When a top Zr atom (originally bonded to 6 F) carrying 1 I (the surface has 1 F fewer) on (-111) surface of β-ZrF4 (surface area of 1.80 nm² per cell) is calculated with r2SCAN+rVV10, the Bader partial charge on the zirconium atom is 2.71 e, the Δz of the Zr atom (positive outward) is 0.02 Å, the bond length from the Zr atom to its nearest bonded surface atom is 1.99 Å and the number of remaining Zr–surface bonds is 5. When a top Zr atom (originally bonded to 6 F) carrying 4 H (the surface has 4 F fewer) on β-ZrF4(100) (1.54 nm² cell) is calculated with r2SCAN+rVV10, the Bader partial charge on the zirconium atom is 2.44 e, the Σq_Bader over the ligands is -2.04 e, the Δz of the Zr atom (positive outward) is -0.43 Å, the bond length from the Zr atom to its nearest bonded surface atom is 2.07 Å and the number of remaining Zr–surface bonds is 3. We ran r2SCAN+rVV10 on a top Zr atom (originally bonded to already come out onto the surface, 6.4 Å from its site, and has 6 F) carrying 2 HCOO (the surface has 2 F fewer) on F-terminated m-ZrO2(-111) (18.0 F nm⁻²) (1.33 nm² supercell with the surface rebuilt) (remark: includes a rearrangement of the surface; the surface has many rebuilt forms, and lower ones may exist; the surface is metastable, as it has a lower form) and found that its Bader partial charge on the zirconium atom is 2.82 e, its Σq_Bader over the ligands is -1.29 e, its Δz of the Zr atom (positive outward) is -1.30 Å, its bond length from the Zr atom to its nearest bonded surface atom is 2.15 Å and its number of remaining Zr–surface bonds is 4.